DFT results

According to LDA, polar orthorhombic (Pca21) ZrO2 with uncompensated vacancies on 3.12% of the O sites ((111) film at 0% biaxial strain, Zr32O62 cell, single domain, axis 1 the long one and 3 along the polarization as counted from fluorite) (remark: not checked against measurements) has a piezoelectric constant d33,f of a clamped film (along its normal) of -1.91 pm/V.

At the PBEsol level, polar orthorhombic (Pca21) HfO2 with Y on 6.25% of the cation sites and compensating vacancies on 1.56% of the O sites ((001) film at -2% biaxial strain, one quasi-random Hf30Y2O63 cell, single domain, axis 1 the long one and 3 along the polarization as counted from fluorite) (remark: not checked against measurements) shows a piezoelectric constant d33,f of a clamped film (along its normal) of -1.85 pm/V.

According to r2SCAN+rVV10, Gd-doped polar orthorhombic Hf0.5Zr0.5O2 (Pca2₁) with Gd on 6.25% of cation sites and charge-compensating vacancies on 1.56% of O sites (ε_biax = -2%, (001) film, one Hf15Zr15Gd2O63 SQS, monodomain, axes: 1 long, 3 along P (P = 0 in fluorite)) (remark: not checked against measurements) has a piezoelectric constant d33,f of a clamped film (along its normal) of -2.69 pm/V.

At the r2SCAN level, Ca and Zr co-doped wurtzite AlN (8.33% and 8.33% of cation sites, respectively) ((0001) thin film under -1% biaxial strain, one quasirandom Al40Ca4Zr4N48 supercell, monodomain state) (remark: the same calculation in r2SCAN+rVV10 missed its lab check) shows a piezoelectric constant d33,f of a clamped film (along its normal) of 4.65 pm/V.

At the LDA level, polar orthorhombic (Pca21) Hf0.5Zr0.5O2 with Sn on 18.8% of the cation sites (fully relaxed (zero stress), one Hf13Zr13Sn6O64 SQS realization, single ferroelectric domain, Voigt axes 1 ∥ long lattice vector and 3 ∥ P counted from fluorite) (remark: not checked against measurements) shows a piezoelectric constant d33,f of a clamped film (along c) of -6.43 pm/V.

At the LDA level, polar orthorhombic (Pca21) ZrO2 with Mg on 3.12% of the cation sites and compensating vacancies on 1.56% of the O sites ((001) film at +3% biaxial strain, one quasi-random Zr31MgO63 cell, single domain, axis 1 the long one and 3 along the polarization as counted from fluorite) (remark: not checked against measurements) shows a piezoelectric constant d33,f of a clamped film (along its normal) of -7.62 pm/V.

At the r2SCAN+rVV10 level, Sr-doped polar orthorhombic ZrO2 (Pca2₁) with Sr on 6.25% of cation sites and charge-compensating vacancies on 3.12% of O sites (ε_biax = -2%, (111) film, one Zr30Sr2O62 SQS, monodomain, axes: 1 long, 3 along P (P = 0 in fluorite)) (remark: not checked against measurements; functionals disagree widely) shows a piezoelectric constant d33,f of a clamped film (along its normal) of -7.02 pm/V.

According to LDA, polar orthorhombic (Pca21) HfO2 with Al on 12.5% of the cation sites and compensating vacancies on 3.12% of the O sites ((001) film at 0% biaxial strain, one quasi-random Hf28Al4O62 cell, single domain, axis 1 the long one and 3 along the polarization as counted from fluorite) (remark: not checked against measurements; a more distorted form of the stress-free polar phase is lower) has a piezoelectric constant d33,f of a clamped film (along its normal) of -5.47 pm/V.

At the r2SCAN level, Al-doped polar orthorhombic HfO2 (Pca2₁) with Al on 6.25% of cation sites and charge-compensating vacancies on 1.56% of O sites (ε_biax = -1%, (001) film, one Hf30Al2O63 SQS, monodomain, axes: 1 long, 3 along P (P = 0 in fluorite)) (remark: not checked against measurements) shows a piezoelectric constant d33,f of a clamped film (along its normal) of -2.89 pm/V.

At the LDA level, wurtzite Al0.75Sc0.25N containing 8.33 at.% lanthanum relative to total cations ((0001) thin film under -2% biaxial strain, one quasirandom Al32Sc12La4N48 supercell, monodomain state) (remark: the same calculation in r2SCAN+rVV10 missed its lab check) shows a piezoelectric constant d33,f of a clamped film (along its normal) of 8.62 pm/V.

At the r2SCAN level, anion-doped polar o-ZrO2 with 3.12% of the anion sites occupied by N and 1.56% of the O sites vacant as charge compensation ((111) layer strained +2% along both in-plane axes, Zr32O61N2 cell, single ferroelectric domain, long axis labeled 1, polarized along axis 3 relative to the fluorite structure) (remark: not checked against measurements) shows a piezoelectric constant d33,f of a clamped film (along its normal) of 0.02 pm/V.

According to PBEsol, Ba-doped polar orthorhombic ZrO2 (Pca2₁) with Ba on 3.12% of cation sites and charge-compensating vacancies on 1.56% of O sites (ε_biax = -3%, (001) film, one Zr31BaO63 SQS, monodomain, axes: 1 long, 3 along P (P = 0 in fluorite)) (remark: not checked against measurements; functionals disagree widely) has a piezoelectric constant d33,f of a clamped film (along its normal) of -1.78 pm/V.

According to PBEsol, wurtzite Al0.75Sc0.25N containing 16.7 at.% lanthanum relative to total cations ((0001) thin film under +2% biaxial strain, one quasirandom Al28Sc12La8N48 supercell, monodomain state) (remark: the same calculation in r2SCAN+rVV10 missed its lab check) has a piezoelectric constant d33,f of a clamped film (along its normal) of 17.28 pm/V.

At the r2SCAN+rVV10 level, Sc-doped polar orthorhombic Hf0.5Zr0.5O2 (Pca2₁) with Sc on 6.25% of cation sites and charge-compensating vacancies on 1.56% of O sites (ε_biax = 0%, (001) film, one Hf15Zr15Sc2O63 SQS, monodomain, axes: 1 long, 3 along P (P = 0 in fluorite)) (remark: not checked against measurements) shows a piezoelectric constant d33,f of a clamped film (along its normal) of -3.36 pm/V.

According to LDA, wurtzite GaN containing 50 at.% scandium relative to total cations ((0001) thin film under 0% biaxial strain, one quasirandom Ga24Sc24N48 supercell, monodomain state) (remark: the same calculation in r2SCAN+rVV10 missed its lab check) has a piezoelectric constant d33,f of a clamped film (along its normal) of 22.34 pm/V.

At the r2SCAN level, Ba-doped polar orthorhombic ZrO2 (Pca2₁) with Ba on 6.25% of cation sites and charge-compensating vacancies on 3.12% of O sites (ε_biax = +2%, (001) film, one Zr30Ba2O62 SQS, monodomain, axes: 1 long, 3 along P (P = 0 in fluorite)) (remark: not checked against measurements) shows a piezoelectric constant d33,f of a clamped film (along its normal) of -11.73 pm/V.

At the LDA level, polar orthorhombic (Pca21) ZrO2 with Ce on 12.5% of the cation sites (ε_biax = +2%, (111) film, one Zr28Ce4O64 SQS, monodomain, axes: 1 long, 3 along P (P = 0 in fluorite)) (remark: not checked against measurements) shows a piezoelectric constant d33,f of a clamped film (along its normal) of 0.42 pm/V.

According to LDA, wurtzite Al0.75Sc0.25N with Y on 16.7% of the cation sites ((0001) film at -3% biaxial strain, one quasi-random Al28Sc12Y8N48 cell, single domain) (remark: the same calculation in r2SCAN+rVV10 missed its lab check) has a piezoelectric constant d33,f of a clamped film (along its normal) of 8.40 pm/V.

According to r2SCAN+rVV10, wurtzite AlN with La on 33.3% of the cation sites ((0001) film at 0% biaxial strain, one quasi-random Al32La16N48 cell, single domain) (remark: this method missed its lab check) has a piezoelectric constant d33,f of a clamped film (along its normal) of 4.81 pm/V.

At the PBEsol level, wurtzite GaN with La on 33.3% of the cation sites ((0001) film at +2% biaxial strain, one quasi-random Ga32La16N48 cell, single domain) (remark: the same calculation in r2SCAN+rVV10 missed its lab check; functionals disagree widely) shows a piezoelectric constant d33,f of a clamped film (along its normal) of 11.41 pm/V.

According to r2SCAN+rVV10, wurtzite AlN with Lu on 33.3% of the cation sites ((0001) film at -3% biaxial strain, one quasi-random Al32Lu16N48 cell, single domain) (remark: this method missed its lab check) has a piezoelectric constant d33,f of a clamped film (along its normal) of 4.47 pm/V.

According to LDA, wurtzite AlN containing 8.33 at.% yttrium relative to total cations ((0001) thin film under -1% biaxial strain, one quasirandom Al44Y4N48 supercell, monodomain state) (remark: the same calculation in r2SCAN+rVV10 missed its lab check) has a piezoelectric constant d33,f of a clamped film (along its normal) of 4.90 pm/V.

According to r2SCAN+rVV10, Sr-doped polar orthorhombic Hf0.5Zr0.5O2 (Pca2₁) with Sr on 3.12% of cation sites and charge-compensating vacancies on 1.56% of O sites (ε_biax = -3%, (001) film, one Zr16Hf15SrO63 SQS, monodomain, axes: 1 long, 3 along P (P = 0 in fluorite)) (remark: not checked against measurements; functionals disagree widely) has a piezoelectric constant d33,f of a clamped film (along its normal) of -1.71 pm/V.

According to r2SCAN+rVV10, Zn and Si co-doped wurtzite GaN (8.33% and 8.33% of cation sites, respectively) ((0001) thin film under +2% biaxial strain, one quasirandom Ga40Zn4Si4N48 supercell, monodomain state) (remark: this method missed its lab check) has a piezoelectric constant d33,f of a clamped film (along its normal) of 2.81 pm/V.

According to LDA, polar orthorhombic (Pca21) ZrO2 with Ce on 6.25% of the cation sites (ε_biax = -3%, (111) film, one Zr30Ce2O64 SQS, monodomain, axes: 1 long, 3 along P (P = 0 in fluorite)) (remark: not checked against measurements) has a piezoelectric constant d33,f of a clamped film (along its normal) of -6.24 pm/V.

At the LDA level, polar orthorhombic (Pca21) ZrO2 with Ti on 6.25% of the cation sites (ε_biax = 0%, (001) film, one Zr30Ti2O64 SQS, monodomain, axes: 1 long, 3 along P (P = 0 in fluorite)) (remark: not checked against measurements) shows a piezoelectric constant d33,f of a clamped film (along its normal) of -5.29 pm/V.

According to LDA, polar orthorhombic (Pca21) ZrO2 with Ga on 6.25% of the cation sites and compensating vacancies on 1.56% of the O sites ((001) film at -1% biaxial strain, one quasi-random Zr30Ga2O63 cell, single domain, axis 1 the long one and 3 along the polarization as counted from fluorite) (remark: not checked against measurements) has a piezoelectric constant d33,f of a clamped film (along its normal) of -2.53 pm/V.

At the r2SCAN+rVV10 level, wurtzite GaN with Y on 8.33% of the cation sites ((0001) film at -2% biaxial strain, one quasi-random Ga44Y4N48 cell, single domain) (remark: this method missed its lab check) shows a piezoelectric constant d33,f of a clamped film (along its normal) of 2.11 pm/V.

At the r2SCAN level, polar orthorhombic (Pca21) ZrO2 with Zn on 3.12% of the cation sites and compensating vacancies on 1.56% of the O sites ((111) film at +2% biaxial strain, one quasi-random Zr31ZnO63 cell, single domain, axis 1 the long one and 3 along the polarization as counted from fluorite) (remark: not checked against measurements) shows a piezoelectric constant d33,f of a clamped film (along its normal) of 0.41 pm/V.

At the LDA level, Mg-doped polar orthorhombic Hf0.5Zr0.5O2 (Pca2₁) with Mg on 3.12% of cation sites and charge-compensating vacancies on 1.56% of O sites (ε_biax = +3%, (001) film, one Zr16Hf15MgO63 SQS, monodomain, axes: 1 long, 3 along P (P = 0 in fluorite)) (remark: not checked against measurements) shows a piezoelectric constant d33,f of a clamped film (along its normal) of -6.94 pm/V.

According to PBEsol, polar orthorhombic (Pca21) HfO2 with Ce on 6.25% of the cation sites ((001) film at +1% biaxial strain, one quasi-random Hf30Ce2O64 cell, single domain, axis 1 the long one and 3 along the polarization as counted from fluorite) (remark: not checked against measurements) has a piezoelectric constant d33,f of a clamped film (along its normal) of -4.74 pm/V.

At the LDA level, Sr-doped polar orthorhombic ZrO2 (Pca2₁) with Sr on 3.12% of cation sites and charge-compensating vacancies on 1.56% of O sites (ε_biax = -3%, (111) film, one Zr31SrO63 SQS, monodomain, axes: 1 long, 3 along P (P = 0 in fluorite)) (remark: not checked against measurements) shows a piezoelectric constant d33,f of a clamped film (along its normal) of -6.56 pm/V.